Computed values

According to r2SCAN-D4//PBE0-D3(BJ), the gas-phase reaction Ru(PF3)5 → Ru(PF3)4 + PF3 (remark: this method missed its lab check) has a bond dissociation enthalpy at 298 K of 184.5 kJ/mol.